compound	system	functional	remark	work function [eV]
HfSnSe$_{2}$Te$_{2}$	two-dimensional crystal	PBE	doubtful	5.40
HfSnS$_{2}$Se$_{2}$	two-dimensional crystal	PBEsol	doubtful	6.06